DFT results

H_i point defect near the interface of a-HfO2 on a-SiO2, 4.0 Å into the amorphous HfO2 from interface 1, bonded to 1 O at charge +2, bonded to 3 Hf at charge -1; HSE06 hybrid DFT (remark: one site in one model; the glass itself may hold the carrier; not converged with the cell's size; this method missed its lab check); (+2/+1) charge transition level above the a-HfO2 VBM 0.09 eV; CTL (+2/+1) depth below the a-HfO2 CBM 5.46 eV; (+2/+1) charge transition level above the a-SiO2 VBM 0.86 eV; CTL (+2/+1) depth below the a-SiO2 CBM 6.61 eV
H_i point defect near the interface of a-HfO2 on a-Al2O3, 1.0 Å into the amorphous Al2O3 from interface 1, bonded to 1 O at charge +1, bonded to 1 Al + 1 Hf at charge -1; HSE06 hybrid DFT (remark: one site in one model; a metastable level; the H stays a proton, with its electrons on the stack's own atoms; this method missed its lab check); (+1/0) charge transition level above the a-HfO2 VBM 4.98 eV; CTL (+1/0) depth below the a-HfO2 CBM 0.57 eV; (+1/0) charge transition level above the a-Al2O3 VBM 5.09 eV; CTL (+1/0) depth below the a-Al2O3 CBM 0.34 eV; (0/-1) charge transition level above the a-HfO2 VBM 2.48 eV; CTL (0/-1) depth below the a-HfO2 CBM 3.07 eV
an In vacancy near the interface of HfO2 on In-terminated InAs(001), 6.7 Å into the InAs from interface 2, the lower cation-terminated (001) face of InAs against HfO2, at a site bonded to 4 As; HSE06 hybrid DFT (remark: one site in one model; one charge is only metastable; the defect moves or rebonds away from this site; this method missed its lab check); (+2/+1) charge transition level above the a-HfO2 VBM 1.76 eV; CTL (+2/+1) depth below the a-HfO2 CBM 3.79 eV; E(+1/0) − E_V, with E_V of InAs 0.82 eV; distance below the InAs CBM of the Fermi level at which charge states +1 and 0 have equal formation energy -0.58 eV; (+1/0) charge transition level above the a-HfO2 VBM 2.90 eV; CTL (+1/0) depth below the a-HfO2 CBM 2.65 eV
a P vacancy near the interface of HfO2 on In-terminated InP(001), 8.0 Å into the InP from interface 1, the upper cation-terminated (001) face of InP against HfO2, at a site bonded to 4 In; HSE06 hybrid DFT (remark: one site in one model; not converged with the cell's size; this method missed its lab check); (+1/-1) charge transition level above the a-HfO2 VBM 2.85 eV; CTL (+1/-1) depth below the a-HfO2 CBM 2.70 eV